Q: What does r2SCAN meta-GGA give for a Mg dopant on a Sb site (Mg_{Sb}) in BaCuSbSe3 (P-1) (1/6 substitution)?
A: The energy of substitution is -2.6 eV.

Q: What does DFT (PBEsol) give for a (10-11)-oriented surface of ecandrewsite (ZnTiO3) (16.7 Å thin film)?
A: The E_vac − E_VBM is 6.7 eV.